Within LDA, SiGeS4 (P-3m1) (1 + 1 superlattice) is found to have an average volume per atom of 18 A^3/atom.

Ni2TeSe6 (P-31m) was studied in PBEsol, where its D(E) averaged from about 0.4 eV below to about 0.4 eV above EF equals 0.550 states/eV per atom.

Within PBEsol, CsRbCu₂SSe (Cm) (superlattice with a 2 + 2 repeat) is found to have an average volume per atom of 32 A^3/atom.

Within PBEsol, Y₂Co₄SiGe (Amm2) (superlattice with a 1 + 1 repeat) is found to have a total magnetic moment per atom of 0.1 μ_B/atom.

Nb₂V₂CrMoAl₂ (Pm) (superlattice with a 1 + 1 repeat) was studied in PBEsol, where its formation energy equals -0.1 eV/atom.

VWO4 (Pmn21) (2 + 2 superlattice) was studied in vdW-DF-C09 (remark: doubtful: it includes the strain energy of another functional's geometry), where its formation energy equals -2.2 eV/atom.

Ni₂CuAl₃ (Cmmm) was studied in r2SCAN, where its D(E) averaged from about 0.4 eV below to about 0.4 eV above EF equals 0.274 states/eV per atom.

RuNiPt₄ (Amm2) was studied in r2SCAN (remark: doubtful), where its average volume per atom equals 15 A^3/atom.

Fe₆Al₂N (P4/mmm) was studied in PBEsol, where its total magnetic moment per atom equals 1.0 μ_B/atom.

LaAlTe₂ (Pm) was studied in vdW-DF-C09, where its average volume per atom equals 29 A^3/atom.

Within PET-OMat-S (machine-learned potential), CoNiSi2 (P21) is found to have a formation energy of -0.5 eV/atom.

Within r2SCAN, MnCrB4 (P6/mmm) (2 + 2 superlattice) is found to have a calculated band gap Eg of 0.0 eV.

Within TASK, TaVPd (P4mm) (superlattice with a 1 + 1 repeat) (remark: doubtful) is found to have a refractive index at 589 nm of 3.458.

KInO₂ (P6₃/mmc) was studied in SevenNet-0 (machine-learned potential), where its bulk modulus B equals 84 GPa.

Within PET-OMat-S (machine-learned potential), NbSnAs (P4/nmm) is found to have a formation energy of -0.1 eV/atom.

AgAu (Pmma) (1 + 1 superlattice) was studied in HISS, where its bulk modulus B equals 116 GPa.

Within PBEsol, Ag₂SnAsP (P2/c) (superlattice with a 2 + 2 repeat) is found to have a formation energy of 0.1 eV/atom.

MnVRh₂ (P4/mmm) (superlattice with a 2 + 2 repeat) was studied in PBEsol+DMFT (remark: not the ground state), where its maximum dynamically screened moment of a d shell in the paramagnetic state equals 3.035 μB and its maximum equal-time d-shell moment equals 3.346 μB.

Within PBEsol, BaCaZn₂Bi₂H₂ (Pm) (superlattice with a 2 + 2 repeat) is found to have an average volume per atom of 22 A^3/atom.

A freestanding sheet of Ge₂SeTe (bilayer, parallel stacking, Se over Ge) was studied in rev-vdW-DF2, where its lattice parameter a equals 3.921 Å, its mean nearest-neighbour distance equals 2.684 Å, its out-of-plane distance between the outermost atoms equals 14.24 Å and its spacing d between monolayer centers in the bilayer equals 8.913 Å.

Within r2SCAN, NbMoWAl (P4/mmm) (superlattice with a 2 + 2 repeat) is found to have an average volume per atom of 16 A^3/atom.

TaTi (P6̄m2) (superlattice with a 1 + 1 repeat) was studied in r2SCAN, where its theoretical density equals 10.61 g/cm3, its mean nearest-neighbour distance equals 2.921 Å, its lattice parameter a equals 2.921 Å, its cell parameter along the c axis equals 4.847 Å, its mean interatomic distance between titanium and its 12 nearest neighbouring atoms equals 2.937 Å and its mean interatomic distance between tantalum and its 12 nearest neighbouring atoms equals 2.937 Å.

HfRh₂P₂ (P3̄m1) was studied in TPSS, where its calculated band gap Eg equals 0.0 eV.

CoPt3 (Pm-3m) was studied in WC, where its D(E) averaged from about 0.4 eV below to about 0.4 eV above EF equals 1.347 states/eV per atom, its spin polarization ratio near the Fermi energy equals -43.63 % and its largest single-site spin moment (m_max) equals 1.939 μB. As measured, CoPt3 (Pm-3m) has an ordered moment of 1.64 μB (Cu3Au type, for Co, atomically ordered).